crystal  symmetry  case  theory  result
Sc4Rh2PtGa  R-3m  neutral Sc vacancy (V_Sc) (14-fold site), 32 atoms per supercell  r²SCAN+SOC  density of states within about 0.4 eV of the Fermi level 0.489 states/eV per atom
NbMnPt14  P4/mmm  Pd-on-Pt substitution (Pd_Pt) (site 1 of 5), substituted fraction x = 1/28  r2SCAN meta-GGA  density of states within about 0.4 eV of the Fermi level 0.939 states/eV per atom; spin polarisation near the Fermi level 6.23 %; net spin moment of the cell 9.232 μB; largest spin moment on one atom 4.032 μB
ZrTi2V6Mn3  Immm  -  DFT-LDA  density of states within about 0.4 eV of the Fermi level 1.063 states/eV per atom
Os2B3  P6_3/mmc  Ag-on-Os substitution (Ag_Os), substituted fraction x = 1/16  DFT (PBEsol)  density of states within about 0.4 eV of the Fermi level 0.195 states/eV per atom